compound, case, functional, remark, "mean initial-state Be 1s binding energy shift of 2 atoms at 3.2 Å from the defect centre, relative to the pristine crystal [eV]"
wurtzite beryllia, "pair made of F substituting for O and a H interstitial defect (F_O–Hᵢ), charge -2", DFT (r2SCAN), "such values missed their lab check, which had only other elements; functionals differ on Be's initial-state shifts", -1.21